Compound & Space group & Theory & Theoretical minimum direct energy gap [eV] & Median optical excitation energy [eV] \\
\hline
AlClSe & Pmmn & HSE06+D3 & 2.333 & 8.052 \\